Computed values

Calculations on a C atom (in C5MoO5; bonded to O and Mo; one of 5 alike) of reacted Mo(CO)6 (split into C5MoO5 (on Co and Si) and CO (on Co)) on bare CoSi2(111) slab whose topmost trilayer is Si–Co–Si (adsorbed at an areal density of 0.91/nm²) with r2SCAN+rVV10 (remark: other products may be lower) yield a bond length C-O of 1.15 Å, a bond length C-Mo of 2.05 Å and a height above the adsorbate-free surface's top heavy atom of 2.6 Å.
With r2SCAN+rVV10, we obtain for a C atom (in CO; bonded to O, and to 3 Cu of the surface) of reacted tricarbonyl(1,3-cyclohexadiene)ruthenium (split into C8H8O2Ru (on Cu) and CO (on Cu)) on Cu(111) (clean surface) (adsorbed at an areal density of 1.14/nm²) (remark: other products may be lower) a bond length C-O of 1.17 Å, a shortest bond length C-Cu (to the surface) of 2.01 Å, a longest bond length C-Cu (to the surface) of 2.03 Å and a height above the adsorbate-free surface's top heavy atom of 1.5 Å.
Calculations on a C atom (bonded to O and W; one of 3 alike) of intact adsorbed W(CO)6 on bare, unpassivated (110) RuAl (adsorbed at an areal density of 1.00/nm²) with r2SCAN+rVV10 (remark: at best metastable, as a reacted form is lower) yield a bond length C-O of 1.14 Å, a bond length C-W of 2.02 Å and a height above the adsorbate-free surface's top heavy atom of 3.9 Å.
Calculations on a C atom (bonded to O and 3 C; one of 4 alike) of gaseous tetrakis(tert-butoxo)zirconium (Zr(OtBu)4) (gas phase, single molecule) with r2SCAN+rVV10 yield a bond length C-O of 1.41 Å and a bond length C-C of 1.53 Å.
Calculations on C on Si's site next to Ga on Si's site in alpha-quartz SiO2 (P3221) (charge -1, C1 symmetry) with r²SCAN yield a bond length C-O (the shortest at the defect) of 1.331 Å and a net spin moment of 0 μB.
With RPBE at r2SCAN's lattice, we obtain for a C_O-Y_Hf pair in baddeleyite-type hafnium dioxide (charge state 0, 3-fold coordinated O site, C1 symmetry) a bond length C-O (at the defect) of 1.478 Å.
Calculations on a C atom (in C5MoO5; bonded to O and Mo; one of 5 alike) of reacted Mo(CO)6 (split into C5MoO5 (on Al and Ni) and CO (on Ni)) on bare, unpassivated (110) NiAl (adsorbed at an areal density of 1.08/nm²) with r2SCAN+rVV10 (remark: other products may be lower) yield a bond length C-O of 1.15 Å, a bond length C-Mo of 2.05 Å and a height above the adsorbate-free surface's top heavy atom of 2.7 Å.
Calculations on a C atom (in C5H8O2; bonded to O and 2 C) of reacted acetylacetone (enol) (inserted into a surface Ge-Si bond) on (OH + H)/Si0.5Ge0.5(100) (Si–OH and Ge–H on each dimer, alternate sides of the row) (adsorbed at an areal density of 0.82/nm²) with r2SCAN+rVV10 (remark: one random arrangement of the alloy; other products may be lower) yield a bond length C-O of 1.35 Å, a shortest bond length C-C of 1.35 Å, a longest bond length C-C of 1.49 Å and a height above the adsorbate-free surface's top heavy atom of 1.8 Å.
Calculations on a C atom (in C8H10O2Ru; bonded to O and Ru, and to 2 W of the surface) of the adsorbed product of the step Ru(dmbd)(CO)3 → Ru(dmbd)(CO)2* + CO* (dmbd = 2,3-dimethylbutadiene) on W(110) (clean surface) (adsorbed at an areal density of 0.88/nm²) with r2SCAN+rVV10 (remark: the product may have lower forms) yield a bond length C-O of 1.27 Å, a bond length C-Ru of 1.95 Å, a shortest bond length C-W (to the surface) of 2.17 Å, a longest bond length C-W (to the surface) of 2.29 Å and a height above the adsorbate-free surface's top heavy atom of 1.8 Å.
Calculations on a C atom (in C8H8O2Ru; bonded to O and Ru, and to 3 Mo of the surface) of reacted tricarbonyl(1,3-cyclohexadiene)ruthenium (split into C8H8O2Ru (on Mo and O) and CO (on Mo)) on Mo(110), with half a layer of O in threefold hollows (2×1) (coverage 0.89 per nm²) with r2SCAN+rVV10 (remark: other products may be lower) yield a bond length C-O of 1.25 Å, a bond length C-Ru of 1.92 Å, a shortest bond length C-Mo (to the surface) of 2.14 Å, a longest bond length C-Mo (to the surface) of 2.67 Å and a height above the adsorbate-free surface's top heavy atom of 0.6 Å.
Calculations on a C atom (bonded to O and Co, and to Si of the surface) of intact adsorbed Co(CO)3(NO) on adsorbate-free Si(100) with buckled Si-Si dimers in a p(2×2) arrangement (adsorbed at an areal density of 0.85/nm²) with r2SCAN+rVV10 yield a bond length C-O of 1.18 Å, a bond length C-Co of 1.93 Å, a bond length C-Si (to the surface) of 1.99 Å and a height above the adsorbate-free surface's top heavy atom of 1.3 Å.
Calculations on a C atom (bonded to O and Mn; one of 3 alike) of gaseous tricarbonyl(methylcyclopentadienyl)manganese (Mn(MeCp)(CO)3) (gas phase, single molecule) with r2SCAN+rVV10 yield a bond length C-O of 1.15 Å and a bond length C-Mn of 1.77 Å.